Simulation summary

amorphous indium zinc oxide with an atomic In:Zn ratio of 1:1, In atom (neighbours O at 2.07, 2.14, 2.20 and 2.21 Å; H at 1.81 Å; nearest metal Zn at 2.94 Å; 1.81 Å from the defect) at interstitial H (charge -1; as H on metal; nearest metals In at 1.8 Å, Zn at 2.3 Å, Zn at 2.6 Å, Zn at 2.7 Å and In at 3.2 Å); HSE06 ΔSCF on r2SCAN geometries (remark: not checked against measurements; a learned potential made the glass; usually not the lowest form at this charge; without the cell's charged background, about 0.2 eV higher per unit of positive charge); In 3d chemical shift in binding energy, referenced to the average of all In sites in the defect-free film: -0.49 eV
amorphous phase of In-Ga-Zn-O with 2:1:1 cation stoichiometry, Ga atom (bonded to 5 O; 2.68 Å from the defect) at an O vacancy (charge +2; the missing O was bonded to 3 In; nearest metals In at 2.2 Å, In at 2.5 Å, Ga at 2.7 Å, Zn at 2.7 Å and Zn at 2.8 Å); HSE06 on r2SCAN geometries (remark: such values missed their lab check; a learned potential made the glass; includes a lasting rearrangement of the glass); ⁷¹Ga quadrupolar coupling constant C_Q: 10.5 MHz
the aqueous cleavage of the In-As bond of InCl2(H2O)-AsH2 (a cluster model of InAs) by acid hydrolysis with H3O⁺, 3 further explicit waters, etchant at 1 mol/L, hydrolysis; ωB97M-V/SMD//B3LYP-D4 (remark: this method missed its lab check; the change with temperature is unreliable; the metal has fewer neighbors than in many solids, so may react far more easily than its film; the metal may hold too few waters; ωB97M-V's barriers on metals are below measured ones); largest free energy barrier at 80 °C measured from the reactants or any preceding minimum: 89.0 kJ mol⁻¹; common logarithm of the transition-state theory (TST) rate per bond per second in 1 molar etchant at 80 °C: -0.3; largest free energy barrier at 160 °C measured from the reactants or any preceding minimum: 105.6 kJ mol⁻¹; common logarithm of the transition-state theory (TST) rate per bond per second in 1 molar etchant at 160 °C: 0.2
HfNBr2 adsorbed on HfN(100) exposing both Hf and N atoms; optB88-vdW//rev-vdW-DF2 (remark: the same calculation in rev-vdW-DF2 missed its lab check; the program warned about an electronic state); formation energy (reference phases: Hf(s), HBr(g), NH3(g), H2(g)): -5.96 eV
neutral Sr atom interacting with a second neutral Sr atom in vacuum, lowest electronic state found, relative to the separated-atom limit; scalar-relativistic MP2 (remark: not checked against measurements); E_int at R = 2.8 Å: 2.412 eV; E_int at R = 3 Å: 1.821 eV; E_int at R = 3.25 Å: 1.050 eV; E_int at R = 3.5 Å: 0.530 eV; E_int at R = 3.75 Å: 0.217 eV; E_int at R = 4 Å: 0.039 eV
ZrBr2 [R-3]; r2SCAN+rVV10//rev-vdW-DF2 (remark: not checked against measurements; has imaginary modes; open d shells are described poorly without a U); heat of formation at 298 K from solid zirconium and Br2 gas at 1 bar, with harmonic phonons: -1.646 eV per atom
reaction TiI4(g) + 6 SiH2I2(g) → TiSi2(s) + 4 SiI4(g) + 6 H2(g); r2SCAN+rVV10//rev-vdW-DF2 (remark: this method missed its lab check, putting depositions too far uphill); electronic reaction energy ΔE_r: 0.14 eV; free energy change of the reaction at 200 °C, 1 bar of each gas: -0.86 eV; free energy change of the reaction at 300 °C, 1 bar of each gas: -1.03 eV; free energy change of the reaction at 400 °C, 1 bar of each gas: -1.21 eV
amorphous SiO2 with 4.1 OH per nm², WF6 adsorbed on a full inhibitor layer of (dimethylamino)trimethylsilane (bound by SiMe3(NMe2) + H* → SiC3H9* + C2H7N; 2.8 per nm²), 1.45 nm² cell; rev-vdW-DF2//r2SCAN+rVV10 (remark: not checked against measurements; one patch of a glass that a learned potential made; the slab has a lower form); adsorption energy of the intact molecule, negative when bound: -0.26 eV
the aqueous cleavage of the Ge-Ge bond of GeH(GeH3)(OH)-GeH3 (a cluster model of germanium) by OH⁻, 3 further explicit waters, etchant at 1 mol/L, associative path; ωB97M-V/SMD//B3LYP-D4 (remark: this method missed its lab check; the change with temperature is unreliable; ωB97M-V's barriers for Ge and SiGe are far above those from measured etch rates); largest free energy barrier at 80 °C measured from the reactants or any preceding minimum: 88.7 kJ mol⁻¹; common logarithm of the transition-state theory (TST) rate per bond per second in 1 molar etchant at 80 °C: -0.3
the gas-phase dissociation SnMe(vinyl) → Sn(vinyl) + CH3; r2SCAN-D4//ωB97X-D3(BJ) (remark: not checked against measurements); 0 K bond dissociation energy: 2.18 eV
diamond cubic Si [Fd-3m], C_i defect, charge -1, spin 1/2, about Cs symmetry, nucleus: Si with 4 Si at 2.36 to 2.44 Å, 5.72 Å from the atom with the most spin; r2SCAN on HSE06 geometries (remark: the isotropic part lacks core polarization); isotropic hyperfine interaction with the ²⁹Si nucleus: -75.9 MHz; anisotropic HF interaction constant b for ²⁹Si (defined by A∥ = a + 2b): -3.95 MHz
amorphous In-Ga oxide (In:Ga = 3:1), In atom (bonded to 6 O; 3.88 Å from the defect) at interstitial H (charge -1; as H on metal; nearest metals In at 1.8 Å, In at 2.2 Å, In at 2.5 Å, In at 3.0 Å and In at 3.1 Å); HSE06 on r2SCAN geometries (remark: such values missed their lab check, which had only other elements; a learned potential made the glass; usually not the lowest form at this charge); nuclear quadrupole interaction constant C_Q(¹¹⁵In): -181 MHz
CoCp(CO)2 adsorbed on bare bixbyite Y2O3(111), coverage 0.52 per nm², intact; RPBE-D3//r2SCAN+rVV10 (remark: not checked against measurements); E_ad (negative values indicate attraction to the surface): -1.36 eV
rs-Al0.67Sc0.33N with 4.17 cation% In, zero stress, one Al30Sc16In2N48 special quasirandom structure (SQS); HSE06 on r2SCAN+rVV10 geometries (remark: the same calculation in r2SCAN+rVV10 missed its lab check); relative energy (wurtzite phase = 0): 148.3 meV per formula unit
gas-phase dissociative ionization e⁻ + InH2Ph → InH2⁺ + Ph + 2 e⁻; r2SCAN-D4//ωB97X-D3(BJ) (remark: not checked against measurements); E_th (thermochemical, 0 K): 9.69 eV
unsupported 8-cation-layer ZrO2 (112) slab cleaved from the tetragonal P42/nmc phase, 1 adsorbed H2O per face per 37 Å² surface unit cell, indices based on a 3.6 × 3.6 × 5.2 Å unit cell; r2SCAN+rVV10 (remark: not checked against measurements; it may have no barrier to the lower form; only metastable); vertical distance from cation layer 1 to cation layer 2, counted from the surface and averaged over the upper and lower faces: 1.677 Å; vertical distance from cation layer 2 to cation layer 3, counted from the surface and averaged over the upper and lower faces: 1.886 Å; vertical distance from cation layer 3 to cation layer 4, counted from the surface and averaged over the upper and lower faces: 1.824 Å; vertical distance from cation layer 4 to cation layer 5, counted from the surface and averaged over the upper and lower faces: 1.804 Å
O interstitial in low-density amorphous InGaZnO4 (4.75 g/cm³), at a site where it rests at charge 0 as a peroxide ion, with O bonded to Ga at 1.90 Å, In at 2.28 Å, and O bonded to Zn at 2.15 Å, In at 2.25 Å, In at 2.26 Å; DD-PBE0 (remark: a learned potential made the glass; not checked against measurements, and a related check on crystals missed; a single hole may be bound too weakly; one site in one model; includes a lasting rearrangement of the glass); (-1/-2) defect level below the bottom of the conduction band: 2.14 eV; (-1/-2) defect level above the top of the valence band: 2.01 eV
clean Ru(0001) surface, C atom (bonded to 2 O and C) of intact adsorbed EtCOOH, surface coverage 0.99 nm⁻²; r2SCAN+rVV10; length of the shortest carbon–oxygen bond: 1.24 Å; maximum bond distance r_max(C–O): 1.31 Å; internuclear distance of the carbon-carbon bond: 1.49 Å; z coordinate relative to the highest non-hydrogen atom of the slab without adsorbate: 3.1 Å
adsorbed Sb monomer on TiN(111) with a full NH overlayer that continues the N sublattice, not reacted with the substrate; DFT (PBEsol) (remark: the same calculation in r2SCAN+rVV10 missed its lab check; an idealized termination); atomic binding energy to the surface, referenced to the atom in vacuum (positive if bound): 0.36 eV
gas-phase dissociation AlCl2(StBu)⁺ → AlCl(StBu)⁺ (rearranged) + Cl; ωB97M-V//ωB97X-D3(BJ) (remark: not checked against measurements); dissociation energy (T = 0 K): 2.65 eV
aqueous oxidation of the Ge-Ge bond of GeH2(GeH3)-GeH3 (a cluster model of germanium) by H2O2 with H3O⁺, one-step oxidation mechanism, with 3 additional explicit waters, etchant as a preformed complex at 1 M; ωB97M-V/SMD//B3LYP-D4 (remark: this method missed its lab check; probably too high, as this functional overestimates saddles with a long O-O bond; ωB97M-V's barriers for Ge and SiGe are far above those from measured etch rates); largest free energy barrier at 25 °C measured from the reactants or any preceding minimum: 148.3 kJ mol⁻¹; log10(k_Eyring/s⁻¹) per bond at 25 °C with 1 mol/L pre-associated etchant: -13.2
tetragonal P42/nmc ZrO2 with N occupying 6.25% of anion sites and compensating V_O on 3.12% of O sites, no external stress, supercell composition Zr32O58N4; r2SCAN+rVV10; cell volume normalized per cation site: 33.40 Å³
hydrogenated amorphous silicon carbon nitride (SiCN:H) with 39 at.% H (model composition Si36N22C28H54), reaction Si-H + H2 → Si-H + H2 of one molecule with one Si-H bond, one 1.46 Å bond chosen for a low-energy final state, first coordination shell 1 H + 3 N around the attacked Si and 1 Si around the leaving H; r2SCAN on r2SCAN+rVV10 geometries (remark: barely checked against measurements; the glass is a bond-switching model; other bonds change too; probably about 0.2 eV too low, to judge by coupled cluster on molecules); energy of the transition state with respect to the separated reactants (free molecule and glass): 3.07 eV; energy barrier relative to the most stable pre-reaction complex at the bond: 3.00 eV
Ag at the Σ7 (111) twist grain boundary in fcc Cu, Cu-site substitution, solute areal density 0.86 nm⁻²; LAK + Landauer transport (remark: the same calculation in r2SCAN missed its lab check on pure metals' clean boundaries; the solute changed the boundary's structure; may not be converged); segregation-induced change in GB specific resistance: 0.002 fΩ m²; Sharvin-corrected specific resistance: 0.106 fΩ m²; mean electron reflectance: 10.6 %; areal Landauer conductance: 0.9975 ×10¹⁵ S/m²
aniline adsorbed on Co(0001), with a full layer of H in fcc hollows, adsorbed without dissociation, 1.19/nm²; r2SCAN+rVV10; surface distortion energy: 0.01 eV; adsorbate strain energy (distortion/interaction analysis): 0.00 eV; E_int between the deformed adsorbate and surface: -0.72 eV; ΔE_c,nl on adsorption (nonlocal dispersion term): -0.48 eV
eighth intermediate in the aqueous cleavage of the Si-N bond of Si(NH2)2F-NHSiH3 (a cluster model of silicon nitride) by water (helped by H2SO4), 3 further explicit waters, etchant at 1 mol/L, its parts already together, associative path; at this point: adduct; ωB97M-V/SMD//B3LYP-D4; Wiberg index of the scissile Si–N bond to the leaving group: 0.46; IAO atomic charge at the Si centre: 1.81 e; IAO atomic charge on the departing N atom: -0.93 e
aqueous [NiCl3(OH)(H2O)2]²⁻, octahedral, triplet; ωB97M-V/SMD//B3LYP-D4 with 12 explicit outer waters (remark: a species may have a lower form); combined IAO charge of all outer-sphere H2O molecules: -0.52 e
the reaction Ti(N(CH3)2)2(Cp)* → Ti(N(CH3)2)(Cp)* + N(CH3)2* on Al-terminated Al3Ti(110); harmonic transition-state theory on r2SCAN+rVV10//rev-vdW-DF2 (remark: the same calculation in rev-vdW-DF2 missed its lab check on barriers; may include the slab's own magnetism); log10(k_f/s⁻¹) at 200 °C: 8.0; log10(k_f/s⁻¹) at 300 °C: 9.0; log10(k_f/s⁻¹) at 400 °C: 9.6
amorphous MoO3 with 4.1 OH per nm² (a model of molybdenum's native oxide), reaction O-H* + HfCl4 → O-HfCl3* + HCl at a full inhibitor layer of 3-hexyne (bound by hexyne + H* → C6H11*; 2.7 per nm²), less one molecule per cell,, 1.46 nm² cell, gas at 10 Pa; transition-state theory on optB88-vdW//r2SCAN+rVV10 (remark: not checked against measurements; a surface atom is drawn up, over an unknown barrier; from a constrained structure, not a true saddle; one patch of a glass that a learned potential made; the products lie above the transition state; with estimated vibrations); Arrhenius activation energy referenced to the adsorbed state at 250 °C: 0.28 eV; decadic logarithm of the rate coefficient in s⁻¹ for reaction out of the adsorbed state at 250 °C: 10.4; log10 of the reaction probability per impingement at T = 250 °C: -0.1
gas-phase reaction RhF4 → RhF3 + F; r2SCAN-D4//PBE0-D3(BJ) (remark: not checked against measurements); reaction enthalpy at 298 K: 327.8 kJ mol⁻¹
MgAl2O4 spinel [Fd-3m], C on Al's site, in the growth that favours it most, with chemical potentials relative to the elements of 0 eV for C and -4.67 eV for Al; r2SCAN with HSE06 band edges (remark: not checked against measurements); defect formation energy at the valence band maximum (q = +1): 1.33 eV; defect formation energy at the valence band maximum (q = 0): 5.35 eV; defect formation energy at the valence band maximum (q = -1): 10.41 eV; defect formation enthalpy with the Fermi energy at midgap: 4.92 eV
the reaction CO2* → CO* + O* on Al/Ni-terminated NiAl(110) precovered with 8.5 CO per nm², 0.94 nm² cell; RPBE//rev-vdW-DF2 (remark: the surface itself rearranges; the reactant is unbound in this method, so this means little); activation barrier relative to the adsorbed reactant: 1.78 eV